DFT results

formula & system & functional & remark & result \\
\hline
In-Ga-Zn oxide (amorphous, 3:1:2 metal atomic ratio) & O atom (of a hydroxyl; neighbours Zn at 1.97 Å (which has 3 O), In at 2.15 Å (6 O), In at 2.35 Å (5 O); H at 1.024 Å; 1.02 Å from the defect) at an O vacancy holding two H (charge +2; as one H on metal and a hydroxyl; the missing O was bonded to 1 In, 1 Ga and 2 Zn; nearest metals Zn at 1.7 Å, Ga at 2.0 Å, Zn at 2.1 Å, In at 3.0 Å and Ga at 3.4 Å) & LAK on r2SCAN geometries & such values missed their lab check; a learned potential made the glass; includes a lasting rearrangement of the glass & ¹⁷O QCC (C_Q) -3.50 MHz; η (EFG) 0.50 \\
In-Ga-Zn oxide (amorphous, 1:3:2 metal atomic ratio) & O atom (bonded to 2 In and 1 Ga; 3.93 Å from the defect) at an O vacancy holding one H (charge -1; as H on metal; the missing O was bonded to 1 In and 2 Ga; nearest metals Ga at 1.5 Å, Ga at 1.7 Å, In at 2.7 Å, Zn at 3.1 Å and In at 3.5 Å) & HSE06 on r2SCAN geometries & such values missed their lab check; a learned potential made the glass; metals trap two of the electrons, and in HSE06 such forms are almost never as stable as charge +1 & ¹⁷O QCC (C_Q) 5.81 MHz \\
In-Ga-Zn oxide (amorphous, 4:2:3 metal atomic ratio) & O atom (bonded to 2 In and 1 Ga; to 1 In and 1 Ga without the defect; 3.77 Å from the defect) at an O vacancy holding two H (charge +2; as one H on metal and a hydroxyl; the missing O was bonded to 3 In and 1 Zn; nearest metals In at 2.0 Å, Zn at 2.1 Å, In at 2.3 Å, In at 2.7 Å and Ga at 3.1 Å) & LAK on r2SCAN geometries & such values missed their lab check; a learned potential made the glass & ¹⁷O QCC (C_Q) 5.45 MHz \\
amorphous In-Ga-O with In:Ga = 1:2 & O atom (bonded to 2 In and 1 Ga; 3.29 Å from the defect) at interstitial H (charge -1; as a hydroxyl; nearest metals In at 2.6 Å, In at 2.7 Å, Ga at 2.9 Å, Ga at 3.0 Å and Ga at 3.2 Å) & LAK on r2SCAN geometries & such values missed their lab check; a learned potential made the glass; metals trap two of the electrons, and in HSE06 such forms are almost never as stable as charge +1; includes a lasting rearrangement of the glass & ¹⁷O QCC (C_Q) 5.48 MHz \\
amorphous InGaZnO4 quenched at 270 K/ps & O atom (bonded to 3 Ga; to 1 In and 3 Ga without the defect; 3.61 Å from the defect) at interstitial H (charge -1; as a hydroxyl; nearest metals Ga at 2.5 Å, Ga at 2.6 Å, Zn at 2.6 Å, In at 2.7 Å and Ga at 2.8 Å) & HSE06 on r2SCAN geometries & such values missed their lab check; a learned potential made the glass; it may ionize in a larger cell; metals trap two of the electrons, and in HSE06 such forms are almost never as stable as charge +1; includes a lasting rearrangement of the glass & ¹⁷O QCC (C_Q) 3.36 MHz \\
In-Ga-Zn oxide (amorphous, 10:1:1 metal atomic ratio) & O atom (bonded to 3 In and 1 Ga; 2.92 Å from the defect) at an O vacancy holding one H (charge +1; as H on metal; the missing O was bonded to 4 In; nearest metals In at 2.0 Å, In at 2.3 Å, In at 2.6 Å, In at 2.7 Å and Ga at 3.4 Å) & HSE06 on r2SCAN geometries & such values missed their lab check; a learned potential made the glass; the sign means little, as η is near 1 & ¹⁷O QCC (C_Q) 0.55 MHz \\
amorphous Ga-Zn oxide (Ga:Zn = 2:1) & O atom (bonded to 3 Ga; 1.75 Å from the defect) at interstitial H (charge +1; as a hydroxyl; nearest metals Ga at 2.4 Å, Zn at 2.5 Å, Zn at 2.5 Å, Ga at 2.7 Å and Ga at 2.8 Å) & LAK on r2SCAN geometries & such values missed their lab check; a learned potential made the glass & ¹⁷O QCC (C_Q) 3.22 MHz \\
amorphous In-Ga-Zn oxide (In:Ga:Zn = 1:1:4) & O atom (bonded to 1 In, 1 Ga and 1 Zn; 3.72 Å from the defect) at an O vacancy holding one H (charge -1; as H on metal; the missing O was bonded to 1 Ga and 2 Zn; nearest metals Zn at 1.6 Å, Zn at 1.7 Å, Zn at 2.1 Å, Zn at 2.2 Å and Zn at 3.3 Å) & HSE06 on r2SCAN geometries & such values missed their lab check; a learned potential made the glass; it may ionize in a larger cell; metals trap two of the electrons, and in HSE06 such forms are almost never as stable as charge +1; includes a lasting rearrangement of the glass & ¹⁷O QCC (C_Q) 5.15 MHz \\
In-Ga-Zn oxide (amorphous, 2:1:1 metal atomic ratio) & O atom (bonded to 2 In and 1 Ga at 1.82 to 2.08 Å), defect-free, quenched sample 4 & DFT-r2SCAN & such values missed their lab check; a learned potential made the glass & ¹⁷O QCC (C_Q) 3.66 MHz; η (EFG) 0.87 \\
In-Ga-Zn oxide (amorphous, 3:1:1 metal atomic ratio) & O atom (bonded to 3 In; 3.22 Å from the defect) at an O vacancy holding one H (charge -1; as H on metal; the missing O was bonded to 2 In and 1 Ga; nearest metals Ga at 1.9 Å, In at 2.2 Å, In at 2.5 Å, In at 3.5 Å and In at 3.7 Å) & HSE06 on r2SCAN geometries & such values missed their lab check; a learned potential made the glass; it may ionize in a larger cell; metals trap two of the electrons, and in HSE06 such forms are almost never as stable as charge +1 & ¹⁷O QCC (C_Q) 4.33 MHz \\
amorphous Ga-Zn-O with Ga:Zn = 1:5 & O atom (bonded to 3 Zn at 1.90 to 1.94 Å) (the lower in coupling of 2 such), defect-free, quenched sample 1 & DFT-r2SCAN & such values missed their lab check; a learned potential made the glass; the sign means little, as η is near 1 & ¹⁷O QCC (C_Q) -2.37 MHz; η (EFG) 0.99 \\
amorphous In-Ga-O with In:Ga = 3:1 & O atom (bonded to 4 In; 2.51 Å from the defect) at an O vacancy holding two H (charge 0; as two H on metals; the missing O was bonded to 2 In and 2 Ga; nearest metals Ga at 2.1 Å, In at 2.1 Å, Ga at 2.2 Å, In at 2.5 Å and Ga at 3.3 Å) & LAK on r2SCAN geometries & such values missed their lab check; a learned potential made the glass & ¹⁷O QCC (C_Q) 1.06 MHz \\
amorphous In2O3 (a-In2O3) & O atom (bonded to 4 In at 2.14 to 2.25 Å), defect-free, quenched sample 4 & HSE06 on r2SCAN geometries & such values missed their lab check; a learned potential made the glass & ¹⁷O QCC (C_Q) 2.69 MHz \\
In-Ga-Zn oxide (amorphous, 5:1:3 metal atomic ratio) & O atom (bonded to 2 In and 2 Zn; 2.58 Å from the defect) at an O vacancy (charge +2; the missing O was bonded to 2 In and 1 Zn; nearest metals Zn at 2.2 Å, In at 2.3 Å, In at 2.7 Å, Zn at 3.2 Å and In at 3.3 Å) & LAK on r2SCAN geometries & such values missed their lab check; a learned potential made the glass & ¹⁷O QCC (C_Q) 3.51 MHz \\
amorphous In-Zn oxide (In:Zn = 1:1) & O atom (of a hydroxyl; neighbours In at 2.16 Å (which has 6 O), In at 2.18 Å (5 O); H at 0.986 Å; 0.99 Å from the defect) at interstitial H (charge -1; as a hydroxyl; nearest metals In at 2.6 Å, In at 2.6 Å, Zn at 2.7 Å, In at 2.7 Å and In at 2.9 Å) & HSE06 on r2SCAN geometries & such values missed their lab check; a learned potential made the glass; it may ionize in a larger cell; metals trap two of the electrons, and in HSE06 such forms are almost never as stable as charge +1 & ¹⁷O QCC (C_Q) 7.23 MHz; η (EFG) 0.42 \\
In-Ga-Zn oxide (amorphous, 1:3:6 metal atomic ratio) & O atom (bonded to 1 In, 1 Ga and 2 Zn; 2.26 Å from the defect) at an O vacancy (charge 0; the missing O was bonded to 1 Ga and 3 Zn; nearest metals Zn at 2.1 Å, Zn at 2.1 Å, Zn at 2.5 Å, Ga at 2.6 Å and Ga at 3.1 Å) & LAK on r2SCAN geometries & such values missed their lab check; a learned potential made the glass; the sign means little, as η is near 1 & ¹⁷O QCC (C_Q) 0.50 MHz \\
In-Ga-Zn oxide (amorphous, 1:4:1 metal atomic ratio) & O atom (bonded to 3 Ga at 1.83 to 1.99 Å), defect-free, quenched sample 1 & r2SCAN with semicore states & such values missed their lab check; a learned potential made the glass & ¹⁷O QCC (C_Q) 5.44 MHz \\
amorphous In-Zn-O with In:Zn = 5:1 & O atom (of a hydroxyl; neighbours Zn at 2.03 Å (which has 5 O), In at 2.15 Å (5 O), In at 2.30 Å (6 O); H at 0.966 Å; 0.97 Å from the defect) at an O vacancy holding two H (charge +2; as one H on metal and a hydroxyl; the missing O was bonded to 4 In and 1 Zn; nearest metals Zn at 2.0 Å, In at 2.3 Å, In at 2.6 Å, In at 2.7 Å and In at 2.8 Å) & LAK on r2SCAN geometries & such values missed their lab check; a learned potential made the glass & ¹⁷O QCC (C_Q) -6.57 MHz; η (EFG) 0.34 \\
amorphous Ga2O3 (a-Ga2O3) & O atom (bonded to 3 Ga; 3.30 Å from the defect) at an O vacancy (charge 0; the missing O was bonded to 3 Ga; nearest metals Ga at 1.3 Å, Ga at 1.7 Å, Ga at 3.0 Å, Ga at 3.2 Å and Ga at 3.3 Å) & LAK on r2SCAN geometries & such values missed their lab check; a learned potential made the glass; includes a lasting rearrangement of the glass & ¹⁷O QCC (C_Q) 4.66 MHz \\
In-Ga-Zn oxide (amorphous, 1:1:2 metal atomic ratio) & O atom (bonded to 1 In and 3 Zn at 1.94 to 2.22 Å), defect-free, quenched sample 2 & LAK on r2SCAN geometries & such values missed their lab check; a learned potential made the glass & ¹⁷O QCC (C_Q) 2.02 MHz \\
In-Ga-Zn oxide (amorphous, 2:1:3 metal atomic ratio) & O atom (bonded to 3 In and 1 Zn; 2.67 Å from the defect) at an O vacancy (charge +2; the missing O was bonded to 1 In and 2 Zn; nearest metals Zn at 2.2 Å, Zn at 2.3 Å, In at 2.4 Å, Zn at 3.1 Å and In at 3.1 Å) & LAK on r2SCAN geometries & such values missed their lab check; a learned potential made the glass & ¹⁷O QCC (C_Q) 4.39 MHz \\
In-Ga-Zn oxide (amorphous, 1:2:1 metal atomic ratio) & O atom (bonded to 1 In, 2 Ga and 1 Zn; 3.19 Å from the defect) at an O vacancy holding one H (charge +1; as H on metal; the missing O was bonded to 1 Ga and 3 Zn; nearest metals Zn at 1.7 Å, Zn at 1.9 Å, Zn at 2.1 Å, Ga at 2.7 Å and In at 3.5 Å) & HSE06 on r2SCAN geometries & such values missed their lab check; a learned potential made the glass & ¹⁷O QCC (C_Q) 1.45 MHz \\
In-Ga-Zn oxide (amorphous, 3:2:1 metal atomic ratio) & O atom (bonded to 1 In, 2 Ga and 1 Zn; to 2 Ga and 1 Zn without the defect; 2.78 Å from the defect) at interstitial H (charge -1; as a hydroxyl; nearest metals Ga at 2.4 Å, Zn at 2.6 Å, In at 2.7 Å, Ga at 2.8 Å and In at 2.9 Å) & DFT-r2SCAN & such values missed their lab check; a learned potential made the glass; it may ionize in a larger cell; metals trap two of the electrons, and in HSE06 such forms are almost never as stable as charge +1; the sign means little, as η is near 1 & ¹⁷O QCC (C_Q) 2.87 MHz; η (EFG) 0.95 \\
amorphous In-Ga-Zn oxide (In:Ga:Zn = 2:1:2) & O atom (bonded to 3 In and 1 Zn; 3.23 Å from the defect) at interstitial H (charge -1; as a hydroxyl; nearest metals In at 2.6 Å, In at 2.6 Å, Zn at 2.7 Å, Zn at 2.8 Å and Zn at 3.0 Å) & HSE06 on r2SCAN geometries & such values missed their lab check; a learned potential made the glass; it may ionize in a larger cell; metals trap two of the electrons, and in HSE06 such forms are almost never as stable as charge +1; includes a lasting rearrangement of the glass & ¹⁷O QCC (C_Q) 3.78 MHz \\